Relaxed structures from a DFT study of interstitial H near the interface of h-BN on monolayer WSe2

They can include metastable forms and reference structures, such as a clean host or a free molecule. Learned potentials proposed many of the starting structures, and made any amorphous part.

A periodic cell (B84HN84Se32W16, charge +1), relaxed in r2SCAN+rVV10:
217
Lattice="13.1978 0 0 0 11.4296 0 0 0 16.7688" pbc="T T T"
Se 1.745 1.302 1.578
Se 5.043 1.3 1.579
Se 8.345 1.303 1.586
Se 11.64 1.3 1.583
Se 0.093 4.159 1.577
Se 3.395 4.16 1.576
Se 6.694 4.159 1.579
Se 9.993 4.161 1.581
Se 1.742 7.015 1.576
Se 5.046 7.018 1.577
Se 8.342 7.016 1.58
Se 11.643 7.019 1.58
Se 0.094 9.875 1.58
Se 3.393 9.873 1.577
Se 6.695 9.876 1.582
Se 9.992 9.874 1.585
W 0.096 0.35 3.244
W 3.394 0.348 3.242
W 9.994 0.349 3.249
W 6.694 0.35 3.247
W 1.746 3.208 3.241
W 5.044 3.206 3.242
W 8.344 3.21 3.247
W 11.643 3.207 3.245
W 0.096 6.064 3.242
W 3.395 6.065 3.24
W 6.694 6.064 3.243
W 9.994 6.066 3.245
W 1.745 8.92 3.242
W 5.044 8.923 3.243
W 8.343 8.921 3.247
W 11.645 8.923 3.246
Se 1.746 1.304 4.907
Se 5.04 1.301 4.908
Se 8.343 1.304 4.912
Se 11.643 1.301 4.911
Se 0.096 4.16 4.907
Se 3.394 4.161 4.905
Se 6.691 4.16 4.909
Se 9.994 4.161 4.91
Se 1.744 7.014 4.906
Se 5.043 7.017 4.906
Se 8.341 7.014 4.91
Se 11.646 7.017 4.908
Se 0.097 9.875 4.909
Se 3.393 9.874 4.907
Se 6.692 9.875 4.91
Se 9.993 9.873 4.913
B 2.485 0.16 8.349
N 3.9 0.431 8.339
B 4.371 1.792 8.34
N 3.429 2.88 8.342
B 6.257 3.426 8.345
B 12.858 3.426 8.346
N 1.073 3.697 8.348
B 3.9 4.242 8.336
B 10.5 4.243 8.344
N 5.314 4.514 8.339
N 11.913 4.514 8.345
B 1.544 5.058 8.335
B 8.143 5.059 8.338
N 2.958 5.331 8.341
N 9.557 5.331 8.347
B 5.785 5.875 8.347
N 0.601 6.146 8.337
N 7.2 6.147 8.337
B 1.073 7.507 8.34
B 7.672 7.507 8.344
N 2.487 7.78 8.35
B 2.958 9.14 8.342
B 0.602 9.956 8.343
N 2.014 10.229 8.343
B 4.842 10.772 8.341
B 9.085 0.16 8.376
N 10.499 0.432 8.376
B 0.131 0.977 8.363
B 6.727 0.977 8.373
N 1.543 1.248 8.379
N 8.143 1.248 8.416
B 10.973 1.794 8.358
N 5.787 2.065 8.359
N 12.385 2.066 8.363
B 2.015 2.608 8.354
B 8.615 2.61 8.372
N 10.028 2.881 8.363
N 7.673 3.697 8.356
B 12.385 5.875 8.351
B 3.429 6.691 8.353
B 10.03 6.691 8.36
N 4.843 6.963 8.376
N 11.442 6.963 8.383
N 9.086 7.781 8.362
B 5.314 8.322 8.357
B 11.915 8.322 8.363
N 0.13 8.595 8.35
N 6.729 8.595 8.355
B 9.559 9.139 8.362
N 4.373 9.412 8.35
N 10.972 9.412 8.37
B 7.198 9.956 8.357
N 8.614 10.229 8.381
B 11.444 10.772 8.357
N 6.257 11.046 8.362
N 12.856 11.046 8.356
N 2.48 0.167 11.61
B 3.89 0.441 11.607
B 10.554 0.449 11.647
N 0.124 0.983 11.601
N 6.715 0.986 11.599
B 1.541 1.257 11.606
B 8.089 1.303 11.637
N 4.36 1.801 11.6
N 10.966 1.799 11.607
B 5.762 2.082 11.591
B 12.392 2.077 11.597
N 2.006 2.617 11.609
N 8.601 2.618 11.6
B 3.417 2.892 11.606
B 10.021 2.894 11.608
N 6.244 3.434 11.594
N 12.848 3.433 11.605
B 1.066 3.707 11.61
B 7.651 3.716 11.59
N 3.888 4.25 11.608
N 10.488 4.244 11.61
B 5.298 4.524 11.602
B 11.906 4.521 11.61
N 1.533 5.066 11.615
N 8.13 5.065 11.597
B 2.946 5.339 11.612
B 9.544 5.334 11.603
N 5.774 5.881 11.604
N 12.373 5.88 11.616
B 0.591 6.154 11.616
B 7.184 6.15 11.598
N 3.417 6.698 11.613
N 10.017 6.692 11.604
B 4.828 6.967 11.606
B 11.432 6.966 11.612
N 1.062 7.515 11.617
N 7.659 7.511 11.597
B 2.476 7.786 11.614
B 9.071 7.768 11.595
N 5.303 8.328 11.602
N 11.902 8.331 11.616
B 0.124 8.602 11.614
B 6.71 8.588 11.594
N 2.95 9.147 11.614
N 9.546 9.14 11.607
B 4.361 9.416 11.609
B 10.967 9.411 11.614
N 0.595 9.963 11.607
N 7.188 9.958 11.604
B 2.011 10.236 11.61
B 8.583 10.172 11.645
N 4.837 10.78 11.61
N 11.438 10.779 11.609
B 6.239 11.05 11.607
B 12.865 11.052 11.599
N 9.075 0.166 11.89
H 9.065 0.175 12.931
B 2.482 0.155 14.884
N 3.897 0.427 14.896
B 0.129 0.972 14.892
B 6.721 0.972 14.915
N 1.54 1.243 14.857
N 8.142 1.242 14.911
B 4.368 1.788 14.895
B 10.972 1.793 14.941
N 5.785 2.061 14.892
N 12.383 2.061 14.9
B 2.013 2.604 14.875
B 8.613 2.609 14.916
N 3.427 2.876 14.883
N 10.026 2.876 14.918
B 6.254 3.422 14.896
B 12.856 3.423 14.896
N 1.071 3.693 14.882
N 7.671 3.693 14.895
B 3.897 4.237 14.888
B 10.499 4.24 14.906
N 5.312 4.509 14.886
N 11.911 4.51 14.894
B 1.542 5.054 14.891
B 8.141 5.055 14.9
N 2.956 5.326 14.882
N 9.555 5.327 14.892
B 5.783 5.87 14.88
B 12.384 5.871 14.885
N 0.599 6.142 14.892
N 7.198 6.142 14.894
B 3.427 6.686 14.872
B 10.028 6.687 14.886
N 4.841 6.958 14.852
N 11.44 6.959 14.861
B 1.072 7.502 14.892
B 7.669 7.502 14.906
N 2.485 7.775 14.878
N 9.084 7.777 14.899
B 5.311 8.318 14.882
B 11.914 8.316 14.893
N 0.128 8.59 14.893
N 6.727 8.591 14.903
B 2.955 9.135 14.888
B 9.558 9.132 14.938
N 4.37 9.407 14.886
N 10.97 9.408 14.921
B 7.192 9.95 14.939
B 0.6 9.951 14.902
N 2.012 10.224 14.891
B 4.837 10.767 14.906
B 11.445 10.765 14.946
N 6.254 11.041 14.917
N 12.853 11.041 14.909
B 9.083 0.155 15.01
N 10.496 0.427 14.967
N 8.612 10.226 14.959

A periodic cell (B84HN84Se32W16, charge +1), relaxed in r2SCAN+rVV10:
217
Lattice="13.1978 0 0 0 11.4296 0 0 0 16.7688" pbc="T T T"
Se 1.219 1.095 1.579
Se 4.522 1.102 1.582
Se 7.817 1.096 1.585
Se 11.119 1.102 1.581
Se 2.871 3.957 1.577
Se 6.174 3.956 1.581
Se 9.469 3.958 1.579
Se 12.772 3.955 1.578
Se 1.221 6.817 1.578
Se 4.519 6.812 1.582
Se 7.82 6.818 1.584
Se 11.117 6.811 1.58
Se 2.875 9.67 1.581
Se 6.17 9.672 1.586
Se 9.473 9.67 1.586
Se 12.768 9.671 1.579
W 2.872 0.146 3.245
W 6.169 0.147 3.249
W 9.472 0.147 3.248
W 12.768 0.146 3.244
W 1.223 3.002 3.242
W 4.522 3.007 3.245
W 7.822 3.003 3.246
W 11.121 3.007 3.244
W 2.869 5.861 3.243
W 6.171 5.861 3.246
W 9.469 5.861 3.246
W 12.771 5.861 3.243
W 1.222 8.721 3.244
W 4.522 8.716 3.248
W 7.822 8.721 3.25
W 11.123 8.716 3.247
Se 1.218 1.097 4.907
Se 4.519 1.103 4.91
Se 7.818 1.098 4.912
Se 11.121 1.103 4.909
Se 2.869 3.957 4.908
Se 6.173 3.955 4.91
Se 9.47 3.957 4.91
Se 12.773 3.955 4.907
Se 1.221 6.816 4.908
Se 4.517 6.81 4.91
Se 7.821 6.815 4.912
Se 11.119 6.81 4.909
Se 2.873 9.67 4.91
Se 6.169 9.672 4.915
Se 9.475 9.671 4.913
Se 12.77 9.672 4.91
B 0.281 1.037 8.345
B 11.122 1.853 8.347
N 5.937 2.126 8.349
N 12.535 2.125 8.338
B 2.165 2.669 8.346
N 3.58 2.941 8.345
N 10.179 2.941 8.348
B 6.407 3.487 8.342
B 13.006 3.486 8.338
N 1.223 3.758 8.336
N 7.822 3.758 8.342
B 4.05 4.303 8.34
B 10.651 4.303 8.342
B 1.694 5.118 8.339
B 8.294 5.119 8.345
N 3.108 5.391 8.336
N 9.707 5.392 8.342
B 3.579 6.752 8.348
B 1.222 7.566 8.346
N 2.637 7.84 8.343
N 0.28 8.656 8.347
B 3.106 9.201 8.348
B 0.751 10.017 8.343
B 11.593 10.834 8.347
N 13.006 11.106 8.339
B 2.635 0.221 8.366
B 9.237 0.222 8.381
N 4.05 0.492 8.374
N 10.649 0.492 8.372
B 6.88 1.039 8.365
N 1.695 1.309 8.37
N 8.294 1.31 8.39
B 4.521 1.853 8.35
B 8.766 2.671 8.353
N 5.464 4.576 8.357
N 12.063 4.575 8.356
B 5.936 5.935 8.368
B 12.536 5.935 8.363
N 0.751 6.206 8.362
N 7.35 6.207 8.374
B 10.181 6.751 8.353
N 4.994 7.024 8.382
N 11.593 7.024 8.376
B 7.823 7.566 8.366
N 9.236 7.84 8.36
B 5.463 8.383 8.369
B 12.065 8.383 8.353
N 6.88 8.657 8.387
B 9.708 9.2 8.36
N 4.522 9.473 8.36
N 11.121 9.473 8.351
B 7.35 10.017 8.371
N 2.164 10.29 8.361
N 8.763 10.29 8.396
B 4.991 10.834 8.362
N 6.408 11.106 8.378
N 2.635 0.227 11.605
N 9.241 0.225 11.606
B 4.037 0.508 11.597
B 10.667 0.503 11.596
N 0.28 1.043 11.61
N 6.875 1.044 11.607
B 1.691 1.318 11.608
B 8.296 1.32 11.61
N 4.519 1.86 11.599
N 11.123 1.859 11.604
B 5.925 2.142 11.595
B 12.538 2.133 11.609
N 2.163 2.676 11.611
N 8.763 2.67 11.611
B 10.181 2.947 11.61
B 3.572 2.95 11.605
N 6.405 3.491 11.599
N 13.005 3.493 11.615
B 1.22 3.765 11.614
B 7.819 3.759 11.604
N 4.048 4.307 11.606
N 10.647 4.307 11.615
B 5.458 4.576 11.601
B 12.064 4.58 11.616
N 1.692 5.124 11.614
N 8.291 5.118 11.604
B 3.103 5.393 11.608
B 9.707 5.392 11.612
N 5.934 5.937 11.599
N 12.534 5.941 11.617
B 0.751 6.212 11.615
B 7.346 6.194 11.596
N 3.577 6.754 11.605
N 10.176 6.757 11.615
B 4.984 7.013 11.597
B 11.596 7.028 11.613
N 1.225 7.573 11.615
N 7.82 7.566 11.608
B 2.635 7.843 11.612
B 9.242 7.837 11.613
N 5.463 8.384 11.609
N 12.068 8.389 11.607
B 6.857 8.598 11.649
B 0.285 8.662 11.611
N 3.111 9.206 11.615
N 9.713 9.205 11.607
B 4.513 9.476 11.614
B 11.14 9.478 11.597
N 0.754 10.023 11.611
B 2.165 10.297 11.611
B 8.829 10.305 11.646
N 4.99 10.841 11.609
N 11.597 10.839 11.6
B 13.014 11.113 11.606
B 6.365 11.158 11.649
N 7.351 10.021 11.896
H 7.356 10.021 12.937
B 2.633 0.222 14.878
B 9.236 0.227 14.915
N 4.049 0.493 14.89
N 10.647 0.493 14.887
B 0.279 1.039 14.886
B 6.879 1.045 14.934
N 1.693 1.31 14.861
N 8.292 1.311 14.892
B 4.519 1.855 14.901
B 11.121 1.855 14.892
N 5.935 2.127 14.911
N 12.534 2.127 14.891
B 2.164 2.671 14.882
B 8.765 2.674 14.896
N 3.579 2.942 14.887
N 10.178 2.943 14.889
B 6.406 3.49 14.9
B 13.005 3.488 14.889
N 1.221 3.759 14.889
N 7.82 3.76 14.898
B 4.049 4.304 14.891
B 10.65 4.304 14.892
N 5.463 4.577 14.878
N 12.062 4.576 14.874
B 1.692 5.12 14.888
B 8.293 5.12 14.9
N 3.107 5.393 14.892
N 9.706 5.393 14.9
B 5.934 5.936 14.883
B 12.534 5.936 14.87
N 0.749 6.208 14.869
N 7.349 6.209 14.888
B 3.577 6.753 14.894
B 10.18 6.751 14.902
N 4.993 7.027 14.879
N 11.591 7.025 14.868
B 1.22 7.568 14.888
B 7.823 7.564 14.935
N 2.635 7.841 14.899
N 9.235 7.842 14.929
B 5.458 8.384 14.933
B 12.064 8.384 14.893
N 0.279 8.657 14.889
B 3.102 9.202 14.909
B 9.709 9.199 14.94
N 4.52 9.474 14.931
N 11.119 9.474 14.913
B 0.748 10.018 14.893
N 2.162 10.291 14.882
N 8.76 10.291 14.942
B 4.986 10.836 14.941
B 11.592 10.835 14.905
N 13.004 11.107 14.896
N 6.878 8.659 14.956
B 7.348 10.019 15.02
N 6.406 11.107 14.964

A periodic cell (B84HN84Se32W16, net moment 1 μB), relaxed in r2SCAN+rVV10:
217
Lattice="13.1978 0 0 0 11.4296 0 0 0 16.7688" pbc="T T T"
Se 1.402 1.002 1.581
Se 4.703 1.007 1.589
Se 7.998 1.001 1.589
Se 11.299 1.007 1.58
Se 3.051 3.865 1.581
Se 6.352 3.863 1.585
Se 9.647 3.864 1.58
Se 12.951 3.862 1.578
Se 1.403 6.723 1.579
Se 4.7 6.719 1.584
Se 8 6.724 1.583
Se 11.298 6.718 1.579
Se 3.053 9.577 1.585
Se 6.348 9.58 1.591
Se 9.651 9.576 1.585
Se 12.948 9.579 1.579
W 3.053 0.053 3.25
W 9.653 0.052 3.249
W 12.949 0.053 3.245
W 1.402 2.909 3.245
W 4.701 2.913 3.25
W 8.002 2.91 3.249
W 11.3 2.913 3.244
W 3.05 5.768 3.246
W 6.353 5.768 3.248
W 9.65 5.768 3.245
W 12.951 5.767 3.243
W 1.401 8.627 3.246
W 11.302 8.623 3.246
W 6.35 0.053 3.254
W 4.701 8.623 3.251
W 8.001 8.627 3.251
Se 1.399 1.004 4.911
Se 4.7 1.009 4.916
Se 8.001 1.004 4.915
Se 11.302 1.009 4.911
Se 3.047 3.866 4.912
Se 6.352 3.863 4.913
Se 9.65 3.866 4.911
Se 12.951 3.863 4.908
Se 1.401 6.722 4.91
Se 4.699 6.716 4.913
Se 8.002 6.721 4.913
Se 11.3 6.717 4.909
Se 3.05 9.577 4.913
Se 6.349 9.578 4.918
Se 9.654 9.576 4.913
Se 12.948 9.58 4.911
N 3.994 0.518 8.347
B 0.225 1.063 8.348
B 6.824 1.062 8.34
B 4.466 1.878 8.341
B 11.065 1.878 8.347
N 5.88 2.151 8.328
N 12.48 2.151 8.34
B 8.709 2.694 8.349
N 3.524 2.967 8.348
N 10.123 2.967 8.348
B 6.352 3.511 8.333
B 12.951 3.512 8.344
N 1.167 3.784 8.343
N 7.766 3.784 8.332
B 3.995 4.328 8.34
B 10.594 4.328 8.342
N 5.408 4.601 8.341
N 12.007 4.601 8.35
B 1.638 5.145 8.344
B 8.237 5.144 8.335
N 3.052 5.417 8.334
N 9.651 5.417 8.331
N 7.294 6.232 8.349
B 3.524 6.778 8.346
B 10.123 6.778 8.345
B 7.766 7.593 8.341
N 2.581 7.866 8.336
N 9.18 7.866 8.332
B 5.41 8.41 8.347
N 6.824 8.681 8.34
B 3.053 9.227 8.335
B 9.651 9.227 8.334
N 4.467 9.498 8.329
N 11.066 9.499 8.336
B 0.696 10.043 8.341
B 7.294 10.043 8.334
N 2.109 10.315 8.342
N 8.708 10.316 8.336
B 4.938 10.859 8.333
B 11.536 10.859 8.338
N 6.352 11.132 8.32
N 12.951 11.132 8.332
B 2.581 0.246 8.355
B 9.179 0.246 8.352
N 10.593 0.518 8.351
N 1.639 1.335 8.37
N 8.238 1.335 8.362
B 2.11 2.695 8.355
B 5.88 5.961 8.355
B 12.479 5.961 8.364
N 0.695 6.232 8.36
N 4.938 7.05 8.367
N 11.537 7.05 8.373
B 1.167 7.593 8.35
B 12.008 8.41 8.355
N 0.225 8.681 8.352
N 6.827 1.087 11.529
N 7.305 10.033 11.527
N 4.915 10.861 11.528
N 2.571 0.252 11.584
N 9.175 0.251 11.592
B 3.985 0.522 11.565
B 10.589 0.523 11.61
N 0.219 1.068 11.617
B 1.632 1.34 11.607
B 8.236 1.346 11.564
N 4.464 1.883 11.594
N 11.062 1.884 11.615
B 5.88 2.162 11.565
B 12.475 2.156 11.619
N 2.107 2.7 11.617
N 8.709 2.705 11.583
B 3.522 2.972 11.612
B 10.121 2.974 11.605
N 6.349 3.523 11.583
N 12.948 3.516 11.621
B 1.165 3.788 11.622
B 7.764 3.791 11.589
N 3.993 4.333 11.618
N 10.593 4.334 11.614
B 5.406 4.609 11.605
B 12.006 4.605 11.62
N 1.636 5.149 11.624
N 8.236 5.15 11.605
B 3.05 5.422 11.621
B 9.65 5.421 11.609
N 5.878 5.968 11.611
N 12.478 5.965 11.621
B 0.693 6.237 11.622
B 7.293 6.237 11.599
N 3.521 6.782 11.617
N 10.122 6.781 11.609
B 4.935 7.057 11.61
B 11.535 7.053 11.615
N 1.163 7.597 11.618
N 7.766 7.594 11.581
B 2.576 7.869 11.607
B 9.18 7.869 11.589
N 5.407 8.418 11.593
N 12.007 8.414 11.615
B 0.221 8.686 11.615
B 6.825 8.683 11.564
N 3.044 9.229 11.584
N 9.654 9.228 11.582
B 4.457 9.503 11.565
B 11.065 9.502 11.604
N 0.69 10.047 11.611
B 2.103 10.32 11.591
B 8.71 10.315 11.563
N 11.533 10.864 11.614
B 12.946 11.136 11.615
B 6.349 11.137 11.721
H 6.349 11.135 13.084
B 2.579 0.25 14.91
B 9.179 0.251 14.936
N 10.591 0.522 14.894
B 0.224 1.067 14.883
N 1.639 1.339 14.87
N 8.235 1.34 14.943
B 11.065 1.883 14.887
N 12.479 2.155 14.887
B 2.11 2.699 14.885
B 8.708 2.7 14.908
N 3.525 2.97 14.904
N 10.122 2.971 14.885
B 6.352 3.518 14.928
B 12.95 3.516 14.884
N 1.167 3.788 14.888
N 7.766 3.789 14.911
B 3.995 4.332 14.9
B 10.594 4.332 14.884
N 5.409 4.606 14.897
N 12.007 4.605 14.877
B 1.638 5.149 14.887
B 8.237 5.15 14.895
N 3.053 5.422 14.898
N 9.651 5.421 14.895
B 5.88 5.966 14.883
B 12.479 5.965 14.865
N 0.695 6.237 14.871
N 7.294 6.238 14.886
B 3.524 6.782 14.893
B 10.123 6.782 14.886
N 4.938 7.056 14.882
N 11.536 7.054 14.857
B 1.167 7.597 14.882
B 7.766 7.597 14.92
N 2.581 7.871 14.903
N 9.18 7.871 14.916
B 5.409 8.414 14.946
B 12.008 8.414 14.875
N 0.224 8.686 14.878
B 3.051 9.231 14.931
B 9.651 9.23 14.928
N 11.065 9.503 14.901
B 0.695 10.047 14.894
N 2.109 10.32 14.91
B 11.536 10.864 14.898
N 12.95 11.136 14.897
N 3.994 0.521 14.966
B 6.825 1.074 15.031
B 4.466 1.883 14.953
N 5.881 2.156 14.983
N 6.824 8.687 14.97
N 4.467 9.504 14.984
B 7.298 10.043 15.038
N 8.707 10.32 14.973
B 4.931 10.863 15.042
N 6.351 11.137 15.124

A periodic cell (B84HN84Se32W16, net moment 1 μB), relaxed in r2SCAN+rVV10:
217
Lattice="13.1978 0 0 0 11.4296 0 0 0 16.7688" pbc="T T T"
Se 1.73 0.823 1.582
Se 5.027 0.826 1.59
Se 8.326 0.822 1.588
Se 11.625 0.825 1.58
Se 0.075 3.68 1.579
Se 3.375 3.686 1.583
Se 6.673 3.681 1.585
Se 9.971 3.685 1.58
Se 1.728 6.541 1.579
Se 5.028 6.539 1.583
Se 8.325 6.541 1.581
Se 11.626 6.538 1.579
Se 0.074 9.4 1.58
Se 3.374 9.396 1.586
Se 6.672 9.403 1.59
Se 9.972 9.395 1.583
W 1.726 2.73 3.246
W 8.325 2.73 3.249
W 11.623 2.731 3.244
W 0.079 5.586 3.243
W 3.376 5.59 3.246
W 6.678 5.587 3.248
W 9.976 5.589 3.245
W 1.723 8.445 3.247
W 8.324 8.445 3.25
W 11.625 8.444 3.245
W 0.077 11.304 3.246
W 9.978 11.3 3.249
W 5.024 2.732 3.251
W 5.025 8.444 3.251
W 3.378 11.301 3.251
W 6.676 11.304 3.254
Se 1.726 0.824 4.912
Se 5.025 0.827 4.918
Se 8.329 0.824 4.915
Se 11.627 0.827 4.912
Se 0.074 3.681 4.909
Se 3.372 3.687 4.912
Se 6.674 3.682 4.914
Se 9.975 3.687 4.91
Se 1.725 6.54 4.911
Se 5.027 6.537 4.913
Se 8.328 6.539 4.913
Se 11.627 6.537 4.909
Se 0.073 9.401 4.911
Se 3.371 9.394 4.914
Se 6.673 9.399 4.916
Se 9.975 9.395 4.912
B 2.496 0.301 8.346
B 9.094 0.301 8.342
N 3.909 0.572 8.336
N 10.508 0.572 8.341
B 0.14 1.117 8.345
B 6.738 1.116 8.337
B 4.381 1.933 8.342
B 10.98 1.933 8.348
N 5.795 2.205 8.328
N 12.395 2.206 8.34
B 6.267 3.566 8.334
B 12.866 3.566 8.345
N 7.682 3.838 8.344
B 3.91 4.381 8.342
B 10.509 4.381 8.345
N 5.324 4.654 8.332
N 11.923 4.655 8.342
B 1.553 5.199 8.345
B 8.152 5.198 8.336
N 2.967 5.471 8.334
N 9.567 5.471 8.331
B 5.795 6.015 8.345
N 0.61 6.287 8.35
N 7.209 6.287 8.338
B 3.439 6.832 8.343
B 10.038 6.832 8.342
B 7.68 7.648 8.341
N 2.496 7.92 8.336
N 9.095 7.92 8.331
B 2.968 9.281 8.336
B 9.567 9.281 8.335
N 4.382 9.553 8.342
N 10.981 9.553 8.348
B 0.611 10.096 8.343
B 7.209 10.097 8.337
N 2.024 10.369 8.333
N 8.624 10.369 8.327
B 4.854 10.914 8.335
B 11.452 10.914 8.339
N 6.267 11.185 8.32
N 12.866 11.186 8.333
N 1.553 1.39 8.365
N 8.152 1.39 8.357
B 2.025 2.749 8.364
B 8.624 2.749 8.357
N 3.439 3.021 8.361
N 10.038 3.021 8.361
N 1.083 3.838 8.355
B 12.394 6.016 8.354
N 4.852 7.104 8.361
N 11.451 7.104 8.367
B 1.082 7.648 8.351
B 5.325 8.464 8.355
B 11.923 8.464 8.363
N 0.14 8.736 8.365
N 6.738 8.735 8.354
N 6.743 1.14 11.529
N 7.221 10.087 11.528
N 4.831 10.914 11.528
N 2.488 0.305 11.584
N 9.092 0.304 11.593
B 3.902 0.575 11.565
B 10.506 0.576 11.61
N 0.135 1.121 11.618
B 1.549 1.393 11.607
B 8.152 1.399 11.565
N 4.381 1.937 11.594
N 10.979 1.937 11.616
B 5.796 2.216 11.565
B 12.392 2.209 11.62
N 2.023 2.753 11.618
N 8.626 2.758 11.583
B 3.438 3.025 11.612
B 10.038 3.028 11.605
N 6.266 3.577 11.583
N 12.865 3.57 11.622
B 1.081 3.842 11.622
B 7.681 3.844 11.589
N 3.909 4.387 11.618
N 10.51 4.387 11.615
B 5.323 4.662 11.605
B 11.923 4.658 11.62
N 1.553 5.202 11.624
N 8.153 5.203 11.604
B 2.967 5.475 11.62
B 9.567 5.475 11.609
N 5.795 6.022 11.61
N 12.394 6.018 11.621
B 0.61 6.29 11.621
B 7.21 6.29 11.599
N 3.438 6.836 11.616
N 10.039 6.834 11.609
B 4.852 7.111 11.609
B 11.452 7.107 11.615
N 7.683 7.647 11.581
N 1.08 7.65 11.617
B 2.493 7.923 11.606
B 9.096 7.922 11.589
N 5.323 8.471 11.593
N 11.923 8.467 11.615
B 0.138 8.739 11.615
B 6.741 8.737 11.563
N 2.96 9.282 11.583
N 9.57 9.281 11.582
B 4.373 9.557 11.564
B 10.981 9.555 11.604
N 0.607 10.101 11.611
B 2.02 10.373 11.591
B 8.626 10.368 11.564
N 11.449 10.917 11.615
B 12.863 11.19 11.615
B 6.265 11.19 11.722
H 6.265 11.189 13.084
B 2.497 0.301 14.922
B 9.097 0.302 14.949
N 10.51 0.573 14.908
B 0.142 1.118 14.888
N 1.556 1.39 14.877
B 10.983 1.934 14.889
N 12.397 2.206 14.889
B 2.028 2.75 14.879
B 8.627 2.751 14.902
N 3.443 3.021 14.892
N 10.04 3.021 14.873
B 6.271 3.568 14.928
B 12.869 3.567 14.884
N 1.086 3.839 14.877
N 7.684 3.839 14.901
B 3.913 4.382 14.897
B 10.512 4.382 14.882
N 5.327 4.656 14.904
N 11.926 4.655 14.885
B 1.557 5.199 14.886
B 8.155 5.2 14.893
N 2.971 5.472 14.897
N 9.57 5.472 14.894
B 5.798 6.017 14.89
B 12.397 6.016 14.874
N 0.613 6.288 14.88
N 7.212 6.289 14.893
B 3.442 6.833 14.894
B 10.041 6.832 14.888
N 4.856 7.107 14.884
N 11.454 7.105 14.862
B 1.085 7.649 14.88
B 7.684 7.648 14.916
N 2.499 7.922 14.901
N 9.098 7.921 14.915
B 5.328 8.465 14.933
B 11.926 8.465 14.868
N 0.142 8.736 14.866
B 2.97 9.282 14.927
B 9.57 9.281 14.928
N 10.983 9.554 14.891
B 0.613 10.097 14.892
N 2.027 10.37 14.919
B 11.454 10.914 14.9
N 12.868 11.186 14.899
N 3.912 0.572 14.979
B 6.744 1.124 15.036
N 8.153 1.391 14.951
B 4.384 1.934 14.955
N 5.799 2.207 14.985
N 6.742 8.738 14.951
N 4.386 9.555 14.967
B 7.217 10.093 15.035
N 8.626 10.37 14.984
B 4.85 10.913 15.04
N 6.271 11.187 15.123
